| compound | system | functional | remark | ¹⁷O quadrupolar coupling constant C_Q [MHz] |
|---|---|---|---|---|
| amorphous InGaZnO4 | O atom (bonded to 1 In and 3 Zn at 2.01 to 2.30 Å), defect-free, quenched sample 7 | HSE06 on r2SCAN geometries | such values missed their lab check; a learned potential made the glass | 3.10 |